Simulation summary

At the hybrid DFT (HSE06) level, tetragonal InAlP2 (space group P-4m2, tetragonal) shows a cell volume per atom of 23.0 Å^3/atom.